Crystal & Space group & System & Method & Remark & Result \\
\hline
monoclinic HfO2 & P21/c & Lu on Hf's site next to W on Hf's site & DFT (r2SCAN) & - & (+1/0) defect level above the top of the valence band 2.47 eV; (0/-1) defect level above the top of the valence band 3.04 eV; (-1/-2) defect level above the top of the valence band 4.55 eV \\
hexagonal WSi2 & - & substitutional boron impurity at the silicon site, optimal growth conditions for forming the defect & r2SCAN with HSE06 band edges & - & formation energy with the Fermi level at midgap 1.01 eV \\
monoclinic rubidium yttrium scandium telluride (Rb2YScTe4) & No. 10 & substitutional zirconium impurity at the scandium site & r2SCAN+rVV10 with HSE06 band edges & - & (+1/0) defect level above the top of the valence band 1.15 eV; (+1/0) defect level below the bottom of the conduction band 0.62 eV; (0/-1) defect level above the top of the valence band 1.68 eV; (0/-1) defect level below the bottom of the conduction band 0.08 eV \\
CaF2 & Fm-3m & Y on Ca's site next to interstitial F & hybrid DFT (HSE06) & the host may rearrange around Y_Ca–F_i(-1) & (0/-1) defect level above the top of the valence band 9.11 eV; (0/-1) defect level below the bottom of the conduction band 0.34 eV \\